Crystal; Symmetry; Case; Theory; Remark; Result
the gas-phase ion-pair formation e⁻ + TaEtCl4 → TaCl4⁻ + C2H5⁺ + e⁻; -; -; PBE0-D3(BJ)//ωB97X-D3(BJ); "not checked against measurements; a ground state's spin is unsure"; thermochemical threshold energy at 0 K 8.55 eV
low-density non-crystalline InGaZnO4 (mass density 4.75 g/cm³); -; "O atom (neighbours Ga at 1.82 Å (which has 4 O), In at 2.05 Å (4 O), Zn at 2.17 Å (4 O); 3.08 Å from the defect) at an O vacancy holding one H (charge +1; as H on metal; the missing O was bonded to 2 In and 1 Ga; nearest metals Ga at 1.7 Å, In at 2.1 Å, Zn at 3.3 Å, In at 3.4 Å and In at 3.6 Å)"; HSE06 on r2SCAN geometries; "such values missed their lab check; a learned potential made the glass; includes a lasting rearrangement of the glass"; "quadrupole coupling C_Q of ¹⁷O 4.64 MHz; field-gradient asymmetry η 0.59"
HfO2 (Pca2₁); -; (101)-oriented film, +1% biaxial strain; r2SCAN+rVV10; not checked against measurements; "lattice constant a 5.235 Å; lattice constant b 5.069 Å; lattice constant c 5.048 Å"
anatase TiO2; I41/amd; Ru on Ti's site; DD-RSH-CAM; -; lowest stable charge -2 e
clean Ru(0001) surface; -; "reaction [C2H3O2]* + HfCpCl3 → Cl* + [C2H3O2]Hf(C5H5)Cl2* (HfCpCl3 = trichloro(cyclopentadienyl)hafnium) at a full inhibitor layer of acetic acid (bound by AcOH → C2H3O2* + ½ H2; 7.6 per nm²), A = 1.57 nm² per cell"; r2SCAN+rVV10; "not checked against measurements; a higher saddle may lie on the way"; "transition-state energy (relative to the separated reactants) 1.92 eV; activation barrier (from the adsorbed state) 2.37 eV"
the gas-phase dissociation SnH3(SMe) → SnH3 + SMe; -; -; B2GP-PLYP-D3(BJ)//ωB97X-D3(BJ); not checked against measurements; bond dissociation energy at 0 K 2.91 eV
p-OSG (SiCOH) with 2 CH3 per 3 Si (cell composition Si27C18O45H54); -; reaction Si-CH3 + NH3 → Si-NH2 + CH4 of one molecule with one Si-CH3 bond, one representative 1.84 Å Si–C bond, first shell of attacked Si: 3 O + 1 C, of leaving C: 3 H + 1 Si at 111°, 111° and 112° from the bond, values at the reaction saddle point; r2SCAN+rVV10; the glass is a bond-switching model; "Bader charge of the attacked Si 3.18 e; Bader charge of the leaving C -0.44 e; Bader charge of the molecule's N -1.49 e; Bader charge of the transferred H 0.47 e"
*CHC + *O → *C2 + *OH on Mo(110); -; -; optB88-vdW//rev-vdW-DF2; the same calculation in rev-vdW-DF2 missed its lab check; activation barrier from the separately adsorbed reactants 1.77 eV
atomic Cl adsorbed on α-quartz SiO2(0001) with 9.7 F per nm²; -; coverage 0.70 per nm²; r2SCAN+rVV10; not checked against measurements; "adsorption energy (negative if bound) -0.19 eV; adsorption energy (against half a free Cl2 molecule) 1.12 eV"
Ti–O cleavage reaction Ti(OH)3–OSi(OH)3 + H2O2 in water (titanium silicate cluster model, O–O bond unbroken); -; +3 explicit H₂O, c(etchant) = 1 mol/L, metal first coordinates the entering group, alternative to the most favorable path found; r2SCAN-D4/SMD//B3LYP-D4; "this method missed its lab check; the metal has fewer neighbors than in many solids, so may react far more easily than its film; the metal may hold too few waters; ωB97M-V's barriers on metals are below measured ones; forms with a further bridge, which can be much lower, were left out"; Gibbs energy barrier at 25 °C (largest rise from the reactants or any minimum reached first) 43.5 kJ/mol
•N=Si2 center near the Si3N4 interface with polar Al0.25Ga0.75N surfaces; -; 2.4 Å into the amorphous Si3N4 from interface 2, the N face, (000-1), of Al0.25Ga0.75N against Si3N4, total charge 0, reaction: N• + H2 → N-H + H; r2SCAN; "one path at one site in one model; an end point may not be fully relaxed; not checked against measurements"; forward barrier 0.92 eV
gaseous SiBr(NMe2); -; name: bromo(dimethylamido)silicon; CCSD(T)//ωB97X-D3(BJ); not checked against measurements; "vertical ionization energy 8.95 eV; adiabatic ionization energy 8.48 eV; adiabatic electron affinity 0.41 eV; anion vertical detachment energy 1.31 eV"
Rh; Fm-3m, cubic; free-standing [100] nanowire (d = 0.64 nm), longitudinal transport at 300 K, 9 atoms per period; r2SCAN; "not checked against measurements; magnetic here, unlike the bulk, perhaps spuriously; functionals differ widely on its moments"; "ballistic conductance (Fermi level shifted by -0.2 eV) 5.86 G₀; ballistic conductance (Fermi level shifted by -0.1 eV) 6.14 G₀; ballistic conductance (Fermi level shifted by +0.1 eV) 6.73 G₀; ballistic conductance (Fermi level shifted by +0.2 eV) 6.32 G₀"
D1a Ni4Mo; -; relaxed using the r2SCAN functional; r2SCAN + SOC + Boltzmann transport with a constant mean free path; the same calculation in r2SCAN missed its lab check; "ordinary weak-field Hall coefficient at 295 K (negative if electron-like) (field along a) 0.424 ×10⁻¹⁰ m³/C; ordinary weak-field Hall coefficient at 295 K (negative if electron-like) (field along c) 1.71 ×10⁻¹⁰ m³/C; ordinary weak-field Hall coefficient at 295 K (negative if electron-like) (averaged over directions) 0.854 ×10⁻¹⁰ m³/C"
model 2 of an amorphous SiO2 film on amorphous InGaZnO4; -; "O atom (bonded to 1 H at 0.98 Å and 1 Si at 1.66 Å with an angle of 114°; bonded to the added H; 0.5 Å into the amorphous InGaZnO4 from the interface) at an O vacancy with added H (charge +3; 0.4 Å into the amorphous InGaZnO4 from the interface) in a stack"; HSE06 ΔSCF; "atoms' shifts narrowly missed their lab check; one small model of the interface; includes a wider rearrangement of the stack; atoms move off their sites; the passivant doesn't stay bonded at the defect"; core-level O 1s binding-energy shift (relative to the same atom without the defect) 2.91 eV
clean m-ZrO2(-111); -; etch step HCl(g) → Cl (on 1 Zr) + H (on 1 O) (HCl splitting its H-Cl bond, starting over Zr and O), surface area of 1.33 nm² per cell; r2SCAN+rVV10; "not checked against measurements; no saddle was found"; activation barrier (from the start of the path) 0.00 eV
an isolated pair of neutral Ni and Pb atoms; -; lowest electronic state found, relative to the separate atoms; scalar-relativistic LDA; "not checked against measurements; lacks spin-orbit coupling, which matters here"; "interaction energy (1 Å apart) 188.1 eV; interaction energy (1.1 Å apart) 118.0 eV; interaction energy (1.2 Å apart) 73.58 eV; interaction energy (1.3 Å apart) 45.67 eV; interaction energy (1.4 Å apart) 27.91 eV; interaction energy (1.5 Å apart) 16.25 eV"
(0001) surface of wurtzite CoO bearing 5.7 bridging OH groups per square nanometre, representing cobalt native oxide; -; reaction OH* + AcOH → OAc* + H2O (AcOH = acetic acid), cell footprint 1.40 nm², gas pressure set to 10 Pa; transition-state theory on rev-vdW-DF2//r2SCAN+rVV10; "this method missed its lab check on sticking probabilities; an upper limit; no saddle was found; this method nearly closes the oxide's gap; with estimated vibrations"; log10 of the reaction probability per collision (250 °C) 0.0
gas-phase dissociative electron attachment e⁻ + Hf(NMe2)3 → Hf(NMe2)2⁻ + NMe2; -; -; B2GP-PLYP-D3(BJ)//ωB97X-D3(BJ); not checked against measurements; thermochemical threshold energy at 0 K 3.85 eV
an interstitial H2 molecule in amorphous In-Zn oxide (In:Zn = 1:3); -; mean over sites beside voids; r2SCAN; "a learned potential made the glass; not checked against measurements"; "lowest single-hop barrier (charge 0, from H2 to one H on metal and a hydroxyl) 0.39 eV; lowest single-hop barrier (charge 0, H2 moves to another place) 0.90 eV"
amorphous In-Ga-Zn oxide (In:Ga:Zn = 1:3:2); -; In atom (bonded to 6 O at 2.08 to 2.28 Å), defect-free, quenched sample 3; r2SCAN with semicore states; "such values missed their lab check, which had only other elements; a learned potential made the glass; the sign means little, as η is near 1"; quadrupole coupling C_Q of ¹¹⁵In -171 MHz
amorphous multicomponent oxide with In, Ga and Zn cations in a mole ratio of 2:3:1; -; "O atom (bonded to 1 In and 2 Ga; 2.80 Å from the defect) at an O vacancy (charge 0; the missing O was bonded to 1 In and 2 Ga; nearest metals Ga at 1.5 Å, Ga at 1.5 Å, In at 2.3 Å, Ga at 2.7 Å and Ga at 3.5 Å)"; r2SCAN; "such values missed their lab check; a learned potential made the glass"; "quadrupole coupling C_Q of ¹⁷O 4.74 MHz; field-gradient asymmetry η 0.81"
surface-hydroxylated α-Al2O3(0001) with bridge-bonded OH at an areal density of 15.3 nm⁻²; -; "band of the Si-O stretch of O bonded to two Al and Si (mixed with the skeletal bend at Si bonded to two C, N and O; one mode per cell) at the reacting site after the step O-H* + SiMe2(NMe2)2 → O-SiMe2(NMe2)* + HNMe2, in-plane cell area of 1.4 nm²"; PBEsol; the product may have lower forms; mean length of the stretching bonds 1.652 Å
GaN; -; gallium–nitrogen divacancy, charge +2, spin 1, about Cs symmetry, nucleus: N with 3 Ga at 1.87 to 1.89 Å, 3.39 Å from the atom with the most spin; DD-PBE0 on HSE06 geometries; -; "isotropic ¹⁴N hyperfine coupling a 11.9 MHz; axial ¹⁴N hyperfine coupling b (A∥ = a + 2b) 4.34 MHz; quadrupole coupling eQVzz/h of ¹⁴N -0.50 MHz; net spin on the atom (in its Voronoi cell) 0.181 electrons"
gaseous Ta(NtBu)(NMe2)3⁻; -; doublet, anion of: (tert-butylimido)tris(dimethylamido)tantalum; ωB97X-D3(BJ); the ion is at best metastable; zero-point energy 10.043 eV
gaseous Me2SO2; -; name: dimethyl sulfone; B2GP-PLYP-D3(BJ)//ωB97X-D3(BJ); "not checked against measurements; the ion is at best metastable; a dipole-bound anion wouldn't show in this basis"; adiabatic electron affinity (the anion is in loosely held pieces) -0.39 eV
the aqueous equilibrium [Fe(H2O)6]³⁺ + C2H8N2 ⇌ [Fe(C2H9N2)(OH)(H2O)4]³⁺ + H2O; -; ligand, in any protonation state: ethylenediamine; r2SCAN-D4/SMD//B3LYP-D4 with 12 explicit outer waters; "the same calculation in ωB97M-V/SMD missed its lab check; the method's mean absolute error on like measurements is 1.9 log units; a structure keeps a stray imaginary mode"; log10 of the binding constant at 25 °C 10.0
F-covered CoSi(100) surface with Co/Si termination (atomic F adlayer); -; in-plane cell area 1.17 nm²; rev-vdW-DF2; "the surface itself rearranges; at best metastable in rev-vdW-DF2"; "work function (7.7 per nm²) 6.50 eV; mean Bader charge per adsorbate (7.7 per nm²) -0.83 e"
La-doped wurtzite GaN with La on 16.7% of cation sites; -; (0001) film, ε_xx = ε_yy = +3%, single SQS cell (Ga40La8N48), single ferroelectric domain; PBEsol; the same calculation in r2SCAN+rVV10 missed its lab check; piezoelectric constant d33,f of a clamped film (along its normal) 5.52 pm/V
wurtzite Al0.75Sc0.25N with Si on 6.25% of the cation sites and compensating vacancies on 2.08% of the cation sites; -; (0001) film at +1% biaxial strain, one quasi-random Al32Sc12Si3N48 cell; r2SCAN+rVV10; this method missed its lab check; "optical permittivity perpendicular to c 4.82; optical permittivity along c 5.04"
wurtzite ZnO(0001) hydroxylated with 5.6 bridging OH per nm², after substitution of 5.5 OH per nm² by Cl; -; surface area of 1.08 nm² per cell; r2SCAN+rVV10; "from a provisional projection; the polar slab has an unscreened field"; "mean Cl-Zn ICOHP (added Cl bonded to 2 Zn) -1.52 eV; mean Cl-Zn bond order ICOBI (added Cl bonded to 2 Zn) 0.24"
second intermediate in the aqueous cleavage of the Ge-H bond of Ge(GeH3)F2-H (a cluster model of germanium) by HF2⁻; -; "3 further explicit waters, etchant at 1 mol/L, associative path; at this point: adduct"; ωB97M-V/SMD//B3LYP-D4; -; "Ge-H Wiberg bond order (bond to the leaving group) 0.86; intrinsic atomic orbital charge on the central Ge 1.19 e; intrinsic atomic orbital charge on the leaving H -0.17 e"